Computed values

PBEsol ΔSCF on r²SCAN+rVV10 geometries run on α-cristobalite SiO2(101) with 4.9 single silanols per nm², C atom (in C6H16HfN2; bonded to 3 H and N; one of 2 alike) of the adsorbed product of the step O-Hf(NEtMe)3* + H → O-Hf(NEtMe)2* + HNEtMe (earlier: Hf(NEtMe)4 binds at O-H and loses NEtMe as HNEtMe), coverage 0.61 per nm² (remark: its lab check passed, but had no case like this; the product may have lower forms) finished: C 1s binding energy (referenced to the vacuum level of the adsorbate-free surface, calibrated to one measured line) = 290.89 eV